First-principles data

DFT-HSE06 run on tetragonal GaCu2Zn4 [I4/mmm], lattice fixed to that of Au4Cu2Ga finished: calculated band gap = 0.00 eV
r²SCAN+SOC run on trigonal In3P2 [P-3m1] finished: formation energy = 0.02 eV per atom
DFT-r2SCAN run on monoclinic CuAu2FrSe2 [C2/m], lattice fixed to that of FrAu2CuS2 finished: mean distance to the nearest neighbour = 2.558 Å, mean distance from the Se site to its 3 nearest neighbours = 2.396 Å
DFT (LDA) run on tetragonal AlAu5Mg [P4/mmm] finished: density of states within about 0.2 eV of the Fermi level = 0.294 states/eV per atom